[ωB97M-V/SMD//B3LYP-D4] intermediate in the aqueous cleavage of the Si-O bond of Si(CH2Cl)(OH)2-OSiH3 (a cluster model of a low-k film or a silane's monolayer) by HF2⁻, 3 further explicit waters, etchant at 1 mol/L, associative path; at this point: adduct: WBI of the Si–O bond to the leaving group = 0.59, central Si atomic charge (IAO) = 1.80 e, IAO-derived partial atomic charge on the O being displaced = -1.04 e, new-bond Si–F Wiberg index = 0.41
[ωB97M-V/SMD//B3LYP-D4] first intermediate in the aqueous cleavage of the Si-O bond of Si(OH)2F-OSiH3 (a cluster model of SiO2) by water (helped by H3PO4), 3 further explicit waters, etchant at 1 mol/L, associative path; at this point: adduct: WBI of the Si–O bond to the leaving group = 0.70, central Si atomic charge (IAO) = 1.94 e, IAO-derived partial atomic charge on the O being displaced = -1.02 e
[ωB97M-V/SMD//B3LYP-D4] the first transition state in the aqueous cleavage of the Si-O bond of Si(OH)F2-OSiH3 (a cluster model of SiO2) by water (helped by ethylenediamine), 3 further explicit waters, etchant at 1 mol/L, associative path; at this point: Si-O forms and H transfer: WBI of the Si–O bond to the leaving group = 0.67, central Si atomic charge (IAO) = 1.93 e, IAO-derived partial atomic charge on the O being displaced = -1.03 e, Si-O WBO (bond being formed) = 0.35
[ωB97M-V/SMD//B3LYP-D4] first transition state in the aqueous cleavage of the Si-O bond of Si(OH)3-OB(OH)3⁻ (a cluster model of borosilicate glass) by HF with H3O⁺, 3 further explicit waters, etchant at 1 mol/L, its parts already together, associative path; at this point: Si-F forms: WBI of the Si–O bond to the leaving group = 0.73, central Si atomic charge (IAO) = 1.91 e, IAO-derived partial atomic charge on the O being displaced = -0.88 e, Si-F WBO (bond being formed) = 0.27
[ωB97M-V/SMD//B3LYP-D4] fourth transition state in the aqueous cleavage of the Si-O bond of Si(OSi(OH)3)F2-OSi(OH)3 (a cluster model of SiO2) by F⁻, 3 further explicit waters, etchant at 1 mol/L, associative path; at this point: H transfer: WBI of the Si–O bond to the leaving group = 0.56, central Si atomic charge (IAO) = 1.92 e, IAO-derived partial atomic charge on the O being displaced = -1.04 e
[ωB97M-V/SMD//B3LYP-D4] first transition state in the aqueous cleavage of the Si-O bond of Si(OH)2F-OSi(OH)3 (a cluster model of SiO2) by water (helped by acetic acid), 3 further explicit waters, etchant at 1 mol/L, associative path; at this point: Si-O forms: WBI of the Si–O bond to the leaving group = 0.73, central Si atomic charge (IAO) = 1.96 e, IAO-derived partial atomic charge on the O being displaced = -1.02 e, Si-O WBO (bond being formed) = 0.20
[ωB97M-V/SMD//B3LYP-D4] second intermediate in the aqueous cleavage of the Si-O bond of Si(OH)3-OAl(OH)2(H2O) (a cluster model of a silicate of Al) by HF2⁻, 3 further explicit waters, etchant at 1 mol/L, associative path; at this point: adduct: WBI of the Si–O bond to the leaving group = 0.44, central Si atomic charge (IAO) = 1.92 e, IAO-derived partial atomic charge on the O being displaced = -0.89 e, new-bond Si–F Wiberg index = 0.49
[ωB97M-V/SMD//B3LYP-D4] second transition state in the aqueous cleavage of the Si-O bond of Si(OH)3-OSiH3 (a cluster model of SiO2) by acid hydrolysis with H3O⁺, 1 further explicit water, etchant at 1 mol/L, associative path; at this point: Si-O breaks and H transfer: WBI of the Si–O bond to the leaving group = 0.20, central Si atomic charge (IAO) = 1.93 e, IAO-derived partial atomic charge on the O being displaced = -0.84 e